Computed values

CaGa2H2 (P-3m1) / r²SCAN / formation energy -0.4 eV atom⁻¹
Cd3Te2Se (#44) / r2SCAN+rVV10 / formation energy -0.6 eV atom⁻¹